First-principles data

pristine Cu(110), ordered monolayer of the phosphonic acid C12H27O3P (R-PO(OH)2 → RPO3H* + ½ H2, R = dodecyl), surface density 4.46 molecules per nm², 2 in each cell by r²SCAN+rVV10 on rev-vdW-DF2 geometries (remark: not checked against measurements) => work function of the unfunctionalized surface 4.55 eV
clean RuAl(110), ordered monolayer of the phosphonic acid C18H39O3P (R-PO(OH)2 → RPO3H* + ½ H2, R = octadecyl), surface density 3.19 molecules per nm², 2 in each cell by optB88-vdW on rev-vdW-DF2 geometries (remark: not checked against measurements; r2SCAN+rVV10's magnetism here may be an artefact; noisy by about 0.05 eV) => work function of the unfunctionalized surface 4.92 eV
pristine Pd(111), ordered monolayer of the carboxylic acid C5H10O2 (R-COOH → RCOO* + ½ H2, R = butyl), surface density 3.81 molecules per nm², 1 in each cell by optB88-vdW on rev-vdW-DF2 geometries (remark: not checked against measurements; r2SCAN+rVV10's magnetism here may be an artefact; noisy by about 0.05 eV) => work function of the unfunctionalized surface 5.59 eV
pristine Ta(110), ordered monolayer of the phosphonic acid C11H23O3P (R-PO(OH)2 → RPO3H* + ½ H2, R = undec-10-enyl), surface density 4.35 molecules per nm², 1 in each cell by optB88-vdW on rev-vdW-DF2 geometries (remark: not checked against measurements; noisy by about 0.05 eV) => work function of the unfunctionalized surface 4.99 eV
clean NiAl(110), ordered monolayer of C6H6O (R-OH → RO* + ½ H2, R = phenyl), surface density 4.33 molecules per nm², 2 in each cell by optB88-vdW on rev-vdW-DF2 geometries (remark: not checked against measurements; noisy by about 0.05 eV) => work function of the unfunctionalized surface 4.88 eV
bare Co(0001), ordered monolayer of the carboxylic acid C12H25NO2 (R-COOH → RCOO* + ½ H2, R = 11-aminoundecyl), 3.81 molecules per nm², 1 per cell by optB88-vdW on rev-vdW-DF2 geometries (remark: not checked against measurements; noisy by about 0.05 eV) => work function of the unfunctionalized surface 5.23 eV
bare Mo(110), ordered monolayer of the carboxylic acid C8H8O2 (R-COOH → RCOO* + ½ H2, R = benzyl), 4.77 molecules per nm², 2 per cell by BEEF-vdW on rev-vdW-DF2 geometries (remark: not checked against measurements) => work function of the unfunctionalized surface 4.78 eV
pristine Al(111), ordered monolayer of the alkyne C14H26 (R-C≡CH → RCC* + ½ H2, R = dodecyl), surface density 3.63 molecules per nm², 1 in each cell by rev-vdW-DF2 (remark: not checked against measurements) => work function of the unfunctionalized surface 4.27 eV
bare Au(111), ordered monolayer of the phosphonic acid C11H23O3P (R-PO(OH)2 → RPO3H* + ½ H2, R = undec-10-enyl), 4.58 molecules per nm², 1 per cell by optB88-vdW on rev-vdW-DF2 geometries (remark: not checked against measurements; noisy by about 0.05 eV; without the herringbone reconstruction) => work function of the unfunctionalized surface 5.46 eV
clean tetragonal W2N(001) with the β-Mo2N structure, ordered monolayer of the phosphonic acid C18H39O3P (R-PO(OH)2 → RPO3H* + ½ H2, R = octadecyl), surface density 3.64 molecules per nm², 2 in each cell by rev-vdW-DF2 (remark: not checked against measurements) => work function of the unfunctionalized surface 4.23 eV
pristine Ir(111), ordered monolayer of the carboxylic acid C13H23F3O2 (R-COOH → RCOO* + ½ H2, R = 12,12,12-trifluorododecyl), surface density 3.14 molecules per nm², 1 in each cell by r²SCAN+rVV10 on rev-vdW-DF2 geometries (remark: not checked against measurements) => work function of the unfunctionalized surface 5.64 eV
pristine W(110), ordered monolayer of the carboxylic acid C12H25NO2 (R-COOH → RCOO* + ½ H2, R = 11-aminoundecyl), surface density 4.72 molecules per nm², 1 in each cell by r²SCAN+rVV10 on rev-vdW-DF2 geometries (remark: not checked against measurements) => work function of the unfunctionalized surface 5.02 eV
bare CoSi2(111), ending in a Si-Co-Si trilayer, ordered monolayer of the thiol C4H10S (R-SH → RS* + ½ H2, R = butyl), surface density 5.47 molecules per nm², 2 in each cell by optB88-vdW on rev-vdW-DF2 geometries (remark: not checked against measurements; noisy by about 0.05 eV) => work function of the unfunctionalized surface 5.31 eV
pristine Ni(111), ordered monolayer of the alcohol C4H10O (R-OH → RO* + ½ H2, R = butyl), surface density 5.5 molecules per nm², 2 in each cell by optB88-vdW on rev-vdW-DF2 geometries (remark: not checked against measurements; noisy by about 0.05 eV) => work function of the unfunctionalized surface 5.38 eV
uncoated θ-TaN(0001) whose outermost layer is Ta, ordered monolayer of the thiol C6H6S (R-SH → RS* + ½ H2, R = phenyl), surface density 3.36 molecules per nm², 1 in each cell by rev-vdW-DF2 (remark: not checked against measurements) => work function of the unfunctionalized surface 5.27 eV
pristine Ag(111), ordered monolayer of the thiol C12H23F3S (R-SH → RS* + ½ H2, R = 12,12,12-trifluorododecyl), surface density 3.47 molecules per nm², 1 in each cell by optB88-vdW on rev-vdW-DF2 geometries (remark: not checked against measurements; noisy by about 0.05 eV) => work function of the unfunctionalized surface 4.82 eV
pristine Rh(111), ordered monolayer of the alkyne C10H18 (R-C≡CH → RCC* + ½ H2, R = octyl), surface density 4.6 molecules per nm², 2 in each cell by optB88-vdW on rev-vdW-DF2 geometries (remark: not checked against measurements; noisy by about 0.05 eV) => work function of the unfunctionalized surface 5.46 eV
bare RuO2(110), ordered monolayer of the sulfonic acid C6H6O3S (R-SO3H → RSO3* + H*, R = phenyl, H* on a surface anion), 5.1 molecules per nm², 2 per cell by optB88-vdW on rev-vdW-DF2 geometries (remark: not checked against measurements; r2SCAN+rVV10's magnetism here may be an artefact; noisy by about 0.05 eV) => work function of the unfunctionalized surface 5.75 eV
bare ZrN(100), ordered monolayer of the amine C12H27N (R-NH2 → RNH2*, R = dodecyl), 3.82 molecules per nm², 2 per cell by optB88-vdW on rev-vdW-DF2 geometries (remark: not checked against measurements; noisy by about 0.05 eV) => work function of the unfunctionalized surface 2.70 eV
pristine Nb(110), ordered monolayer of the phosphonic acid C6H7O3P (R-PO(OH)2 → RPO3H* + ½ H2, R = phenyl), surface density 5.21 molecules per nm², 2 in each cell by optB88-vdW on rev-vdW-DF2 geometries (remark: not checked against measurements; noisy by about 0.05 eV) => work function of the unfunctionalized surface 4.70 eV
bare Pt(111), ordered monolayer of the phosphonic acid C8H19O3P (R-PO(OH)2 → RPO3H* + ½ H2, R = octyl), 5 molecules per nm², 1 per cell by rev-vdW-DF2 (remark: not checked against measurements) => work function of the unfunctionalized surface 5.98 eV
bare WC(0001), ending in W, ordered monolayer of the carboxylic acid C5H10O2 (R-COOH → RCOO* + ½ H2, R = butyl), 3.9 molecules per nm², 2 per cell by r²SCAN+rVV10 on rev-vdW-DF2 geometries (remark: not checked against measurements) => work function of the unfunctionalized surface 5.15 eV